Al(CH3CH(CH2)CH3)F adsorbed on Al-terminated RuAl(100) / optB88-vdW//rev-vdW-DF2 (remark: the same calculation in rev-vdW-DF2 missed its lab check) / energy of formation from Al(s), CH4(g), HF(g) and H2(g) -0.12 eV
adsorbed SiF2CH3 on Ni–Si-terminated NiSi(010) (lattice constants ordered b < a < c) / r2SCAN+rVV10//rev-vdW-DF2 (remark: the same calculation in rev-vdW-DF2 missed its lab check) / formation energy with CH4(g), SiH4(g), HF(g) and H2(g) as reference species -3.43 eV
hole-induced peroxide defect in amorphous In2O3 (self-trapped holes, net charge +2), within a few angstroms of a valence-band-edge oxygen atom, originally with indium neighbors at 2.06, 2.15 and 2.17 Å, Fermi energy at the conduction band edge, with respect to the perfect film / HSE06 (remark: a learned potential made the glass; not checked against measurements, and a related check on crystals missed; one site in one model) / formation energy in charge state +2 1.81 eV
atomic H adsorbed on Al-terminated θ-CuAl2(001) precovered with 4.1 CH3 per nm², 1.46 nm² cell / r2SCAN+rVV10//rev-vdW-DF2 (remark: the same calculation in rev-vdW-DF2 missed its lab check on clean surfaces; the surface itself rearranges) / formation energy referenced to gas-phase H2 -0.32 eV / shift in adsorption energy vs. the clean surface (positive if weaker) -0.25 eV
CCHC adsorbed on Rh(111) precovered with 4.0 N per nm², 1.01 nm² cell / RPBE//rev-vdW-DF2 (remark: the same calculation in rev-vdW-DF2 missed its lab check on clean surfaces) / formation energy w.r.t. CH4(g) + H2(g) 5.39 eV / shift in adsorption energy vs. the clean surface (positive if weaker) 0.49 eV
SiHCl* on Mo(110) / rev-vdW-DF2 (remark: this method missed its lab check) / formation energy relative to SiH4(g), HCl(g) and H2(g) -2.68 eV
an interstitial N2 molecule in amorphous In-Ga-Zn oxide (In:Ga:Zn = 1:2:1), at a site beside a void where it rests at charge 0 as an N2 molecule, with N bonded to no metal, and N bonded to In at 2.50 Å, Fermi level at the conduction band minimum, against N2 gas / HISS (remark: a learned potential made the glass; not checked against measurements; without dispersion; one site in one model) / formation energy in charge state 0 0.60 eV
surface-bound cyclo[CH(SiCl)CHCHCHCH] on Si-terminated TiSi2(111) in the C54 structure / RPBE//rev-vdW-DF2 (remark: the same calculation in rev-vdW-DF2 missed its lab check; some starts fell apart, so it may be short-lived) / formation energy with HCl(g), SiH4(g), CH4(g) and H2(g) as reference species 6.16 eV
RuH(PF3)* on Ru(0001) / optB88-vdW//rev-vdW-DF2 (remark: the same calculation in rev-vdW-DF2 missed its lab check; a bond is so stretched that an adsorbate may be little more than its pieces; a ligand is bound by another atom than usual) / energy of formation from Ru(s), HF(g), PH3(g) and H2(g) -2.43 eV
molecular O2 at an interstitial site in a-In-Zn-O (In:Zn atomic ratio 1:1), at a site beside a void where it rests at charge 0 as a triplet O2 molecule, with O bonded to Zn at 2.39 Å, and O bonded to Zn at 2.46 Å, Fermi level at the conduction band minimum, against O2 gas / r²SCAN (remark: a learned potential made the glass; not checked against measurements, and a related check on crystals missed; without dispersion; one site in one model; includes a lasting rearrangement of the glass) / formation energy in charge state -2 0.36 eV
oxygen interstitial (O_i) in a-In-Ga-Zn-O with In:Ga:Zn = 1:3:2, site with a peroxide configuration at q = 0, O–Ga and O–Zn bonds of 1.92 and 2.12 Å on one O and 1.89 and 2.00 Å on the other, respectively, EF at the CBM, referenced to ½O2 / HISS (remark: a learned potential made the glass; not checked against measurements, and a related check on crystals missed; one site in one model) / formation energy in charge state 0 0.86 eV / formation energy in charge state -2 -2.09 eV
SiH2Cl adsorbed on the (10-12) facet of NbSi2 with Si as the terminating layer / optB88-vdW//rev-vdW-DF2 (remark: the same calculation in rev-vdW-DF2 missed its lab check) / formation energy relative to SiH4(g), HCl(g) and H2(g) -1.60 eV